DFT results

MoSi2-type Ti2Pd (I4/mmm), Sc dopant on a Ti site (Sc_Ti), on 1 of 18 sublattice sites by MACE-MPA-0 (machine-learned potential) → substitution energy 0.26 eV